{"compound": "amorphous oxide of Ga and Zn in the atomic ratio 5:1", "system": "Ga atom (bonded to 4 O; 3.62 Å from the defect) at an O vacancy (charge +2; the missing O was bonded to 3 Ga; nearest metals Ga at 2.0 Å, Ga at 2.1 Å, Ga at 2.7 Å, Ga at 2.9 Å and Ga at 3.3 Å)", "method": "r2SCAN", "remark": "such values missed their lab check; a learned potential made the glass; includes a lasting rearrangement of the glass", "⁷¹Ga quadrupolar coupling constant C_Q [MHz]": 20.5, "quadrupole asymmetry parameter η": 0.64}